Computed values

vanadium aluminium carbide (P6$_{3}$/mmc), V_Al–B complex / PBEsol on rescaled r2SCAN geometries (remark: not checked against measurements) / log10 of the vacancies per host atom needed to trap half of the B (100 °C): -38.4 / log10 of the vacancies per host atom needed to trap half of the B (400 °C): -22.0 / log10 of the vacancies per host atom needed to trap half of the B (800 °C): -14.5